First-principles data

Calculations on gaseous CH2SiMe3 (name: trimethylsilylmethyl radical) with ωB97X-D3(BJ) yield a shortest Si-C bond length of 1.852 Å, a longest Si-C bond length of 1.874 Å, a shortest C-H bond length of 1.097 Å and a longest C-H bond length of 1.102 Å.